DFT results

When SiH₂Cl(ads) → SiHCl(ads) + H(ads) on the Mo(321) surface is calculated with harmonic transition-state theory on r2SCAN+rVV10//rev-vdW-DF2 (remark: the same calculation in rev-vdW-DF2 missed its lab check on barriers), the log10(kf/s⁻¹) at 200 °C is 12.5, the log10(kf/s⁻¹) at 300 °C is 12.6, the log10(kf/s⁻¹) at 400 °C is 12.8 and the common logarithm of the rate constant of the back reaction in s⁻¹ per site, at 300 °C and unit coverages is 8.4.
We ran harmonic transition-state theory on RPBE//rev-vdW-DF2 on the reaction NHNH* → 2 NH* on Ru(0001) and found that its log10(kf/s⁻¹) at 200 °C is 6.3, its log10(kf/s⁻¹) at 300 °C is 7.5, its log10(kf/s⁻¹) at 400 °C is 8.4, its common logarithm of the rate constant of the back reaction in s⁻¹ per site, at 300 °C and unit coverages is -11.5 and its reactive sticking coefficient at 300 °C (log10) is 0.0.
We ran harmonic transition-state theory on RPBE//rev-vdW-DF2 on the reaction CH2CH(CH2)O* + O* → CH2CH(CH)O* + OH* on Rh(211) and found that its 200 °C forward rate constant per site at unit coverages, log10(k/s⁻¹) is 0.2, its 300 °C forward rate constant per site at unit coverages, log10(k/s⁻¹) is 2.4, its 400 °C forward rate constant per site at unit coverages, log10(k/s⁻¹) is 4.0 and its common logarithm of the rate constant of the back reaction in s⁻¹ per site, at 300 °C and unit coverages is 1.3.